Simulation summary

Compound & Symmetry & System & Method & Mean nearest neighbour distances (Ru–O) [Å] & Mean nearest neighbour distances (Ti–O) [Å] \\
\hline
Lu₂Ru₀.₅Ti₁.₅O₇ & Fd3̄m & random solid solution & r2SCAN & 1.99 & 1.95 \\